First-principles data

DFT (PBEsol) run on BaInCu2 in R3m finished: lowest optical-branch frequency at the BZ center (negative for an imaginary mode) = 57.53 cm-1, phonon-limited basal-plane resistivity at 300 K = 18.99 μΩ cm, 300 K lattice-scattering resistivity along c = 75.67 μΩ cm, EPC constant λ = 0.488, electronic MFP λe (T = 300 K) = 7.900 nm
MS-PBEl run on NbPd in P4/nmm finished: ΔHf = -0.3 eV atom⁻¹
DFT (PBEsol) run on Mg2Cd2S3Se in Cm finished: bulk modulus K = 57 GPa
hybrid DFT (HSE06) run on Sc5Nb2O12 in C2/m finished: theoretical energy band gap = 0.0 eV
r2SCAN+rVV10+SOC run on SrGeBr6 in Fm-3m finished: volume per atom = 41 Å^3/atom
DFT (PBEsol) run on Pt5AlSn in P4/mmm finished: lowest optical-branch frequency at the BZ center (negative for an imaginary mode) = 68.98 cm-1
DFT (LDA) run on CrN in P-6m2, fixed MoN cell finished: density of electronic states g(E) within roughly 0.2 eV on either side of the Fermi level = 0.877 states/eV per atom, average vF = 2.762 10⁵ m/s, maximum local spin moment = 0.000 μB; vs expt.: unstrained CrN (phase not stated): ordered moment = 2.36 μB (for Cr, 4.2 K, low-temperature distorted phase, neutron diffraction)
DFT (PBEsol) run on MgSn5 in P-62m finished: length of lattice vector a = 5.690 Å, length of lattice vector c = 5.418 Å, density ρ = 6.754 g cm⁻³, nearest-neighbor distance averaged over all atoms = 3.248 Å, maximum first-shell bond length around tin = 3.323 Å
WC run on MgHg3SeTe2S in Pm finished: volume per atom = 29 Å^3/atom
revTPSS run on WRuNi2 in I-4m2 finished: density of electronic states g(E) within roughly 0.2 eV on either side of the Fermi level = 0.874 states/eV per atom, average vF = 2.828 10⁵ m/s
PET-OMAD-S (machine-learned potential) run on CuSbN2 in I-42d (remark: without LO-TO splitting) finished: highest optical phonon frequency at Γ = 591 cm-1
PET-MAD-S 1.6 (machine-learned potential) run on ScIn5N6 in P3m1 finished: bulk modulus K = 138 GPa